Computed values

We ran PBEsol on HSE06 geometries on the Coᵢ–C_Si complex in Si (charge 0, spin 1/2, about C2v symmetry, nucleus: Si with 1 C at 1.99 Å, 1 Co at 2.37 Å and 3 Si at 2.44 to 2.46 Å, 2.37 Å from the atom with the most spin, mean of 2 alike) (remark: the isotropic part lacks core polarization) and found that its ²⁹Si a_iso is 1.61 MHz and its ²⁹Si dipolar hyperfine coupling T (A∥ = a_iso + 2T) is -5.81 MHz.